| Formula | Space group | System | Functional | Result |
|---|---|---|---|---|
| ZrTaCN | P4/mmm, no. 123 | - | PBEsol | DOS within ~0.2 eV of E_F 0.321 states/eV per atom; average v_F 8.881 10⁵ m/s; arithmetic mean of the Voigt and Reuss shear moduli 193.8 GPa; Young's modulus (Voigt–Reuss–Hill average) 479.0 GPa; C11 565.1 GPa; C12 259.9 GPa |
| WSeTe | Cm, no. 8 | - | rVV10 | hole effective mass (harmonic mean over directions) 1.196 m_e |
| Ge4SSeTe2 | - | sheet, +3.2% biaxial strain in its plane | PBE | EA 3.8 eV |
| BiIn3O6 | R3 | - | PW91 | electron effective mass 0.93 m_e |
| rhombohedral Sb | - | - | LDA | min. optical phonon freq. at Γ (imag. as negative) 91.87 cm^-1 |
| tin hafnium germanide Sn2Hf3Ge5 | R3m, no. 160 | - | PBEsol | E_f 0.3 eV atom⁻¹ |
| In5PAs4 | R3m, no. 160 | - | PBEsol | volume 28 Å^3/atom |
| Zn3MoN4 | Pmn21 | - | WC | E_f -0.5 eV atom⁻¹ |